Crystal	Symmetry	System	Theory	Remark	Result	experiment
ilmenite FeTiO3	R-3	-	DFT (PBEsol)	-	density of states within about 0.4 eV of the Fermi level 0.382 states/eV per atom; spin polarisation near the Fermi level -99.60 %; largest spin moment on one atom 3.494 μB	ordered moment = 4 μB (ilmenite, for Fe)
SrCu	C2/m, no. 12	-	DFT-LDA	-	density of states within about 0.4 eV of the Fermi level 0.601 states/eV per atom	-
ScHf2Rh4Zn	R-3m, no. 166	aluminum replacing zinc, sublattice concentration 1/4	optPBE-vdW	-	density of states within about 0.4 eV of the Fermi level 0.614 states/eV per atom	-
Hf5S8	R-3m, no. 166	-	DFT (PBEsol)	-	density of states within about 0.4 eV of the Fermi level 0.315 states/eV per atom	-
AuCu2AlS4	I-42m, no. 121	-	AM05	-	density of states within about 0.4 eV of the Fermi level 0.592 states/eV per atom	-
Ba2Ir3O9	I23, no. 197	ruthenium replacing iridium, sublattice concentration 1/6	HSE03	-	density of states within about 0.4 eV of the Fermi level 0.316 states/eV per atom	-
B1 cadmium oxide	-	sodium replacing cadmium, Na doping level: 6.25%	v2-sregTM	-	density of states within about 0.4 eV of the Fermi level 0.459 states/eV per atom	-
AuSn3	C2	neutral Sn-on-Au antisite, 32-atom cell	DFT (PBEsol)	-	density of states within about 0.4 eV of the Fermi level 0.456 states/eV per atom	-
Hf2TaNbCr2N6	C2, no. 5	-	HISS	-	density of states within about 0.4 eV of the Fermi level 0.155 states/eV per atom; spin polarisation near the Fermi level 51.54 %; largest spin moment on one atom 3.239 μB	-
Nb2W5C2N5	P-6m2, no. 187	-	r2SCAN+rVV10	-	density of states within about 0.4 eV of the Fermi level 0.331 states/eV per atom	-
cubic quadruple perovskite LaMn7O12	-	neutral oxygen vacancy, cell size N_atoms = 40	DFT (PBEsol)	-	density of states within about 0.4 eV of the Fermi level 0.430 states/eV per atom; spin polarisation near the Fermi level -11.19 %; net spin moment of the cell 54.83 μB; largest spin moment on one atom 3.712 μB	-
Ba2RuSnO6	Fm-3m, no. 225	-	SOGGA	-	density of states within about 0.4 eV of the Fermi level 0.382 states/eV per atom; spin polarisation near the Fermi level -70.52 %; largest spin moment on one atom 1.400 μB	-
Y8SnSb3Te4	R-3m, no. 166	lutetium replacing yttrium (next to 2 Sb, 1 Sn and 3 Te), Lu doping level: 6.25%	TM	-	density of states within about 0.4 eV of the Fermi level 0.344 states/eV per atom	-
SrPd2Bi	R-3m	-	DFT (r2SCAN)	doubtful	density of states within about 0.4 eV of the Fermi level 0.438 states/eV per atom	-
Ca3YAl8	P3m1, no. 156	-	r2SCAN+SOC	-	density of states within about 0.4 eV of the Fermi level 0.489 states/eV per atom	-
W3SnS4Se4	Pm, no. 6	arsenic replacing sulfur (site 1 of 4), sublattice concentration 1/8	DFT (r2SCAN)	-	density of states within about 0.4 eV of the Fermi level 0.331 states/eV per atom	-
Mo5Ge3	C2/c, no. 15	-	OFR2	-	density of states within about 0.4 eV of the Fermi level 0.691 states/eV per atom	-
Sc2SbSe	R-3m, no. 166	tantalum replacing scandium, sublattice concentration 1/14	hybrid DFT (HSE06)	-	density of states within about 0.4 eV of the Fermi level 0.293 states/eV per atom	-
Hf2Zr2Ni3As8	P-4m2, no. 115	-	DFT (PBEsol)	-	density of states within about 0.4 eV of the Fermi level 0.423 states/eV per atom; shear modulus (Hill average) 66.52 GPa; Young's modulus (Hill average) 172.3 GPa; elastic constant C11 216.9 GPa; elastic constant C12 102.2 GPa; elastic constant C13 107.6 GPa	-
Mg2CoAl3	P6_3/mmc, no. 194	neutral magnesium vacancy, cell size N_atoms = 36	hybrid DFT (HSE06)	-	density of states within about 0.4 eV of the Fermi level 0.402 states/eV per atom	-
Zr4Co7Ge6	Im-3m	neutral Zr-on-Co antisite (6-fold site), 34-atom cell	DFT-LDA	-	density of states within about 0.4 eV of the Fermi level 0.551 states/eV per atom	-
Sr2Zn3SnGe4	P-4m2	-	r2SCAN+rVV10+SOC	-	density of states within about 0.4 eV of the Fermi level 0.190 states/eV per atom	-
La2Pd3ZnSn4	C222	Sb substituting for Sn (site 1 of 3), 1 in 12	DFT-LDA	-	density of states within about 0.4 eV of the Fermi level 0.455 states/eV per atom	-
ZnNi2Se4	I4_1/amd, no. 141	neutral zinc-on-nickel antisite defect, cell size N_atoms = 28	DFT (PBEsol)	-	density of states within about 0.4 eV of the Fermi level 0.556 states/eV per atom	-